Computed values

rev-vdW-DF2//r²SCAN+rVV10 predicts that the reaction Zn* + 2 F* + HCOOH(g) → Zn vacancy + ZnF(HCOO)(g) + HF(g) at a top Zn atom (originally bonded to 5 F) on ZnF2(110) (1.65 nm² cell) (remark: r2SCAN+rVV10 missed its lab check on which materials etch) has a total reaction energy per atom removed of 3.00 eV.

r²SCAN+rVV10 gives the reaction Al* + 3 F* + pyridine(g) → AlF3(py)(g) (py = pyridine) at the added Al atom (originally bonded to 5 F) on α-AlF3(01-12) with one added AlF3 unit (1.92 nm² cell) (remark: not checked against measurements) a total reaction energy per atom removed of 1.51 eV.